Simulation summary

The (100) surface of MnAu3 [I4/mmm] (4.0 Å film) was studied in DFT (r2SCAN), where its WF equals 4.9 eV.
The (100) surface of Ni2HfGe2 [I4/mmm] (5.7 Å film) was studied in DFT (r2SCAN), where its WF equals 4.6 eV.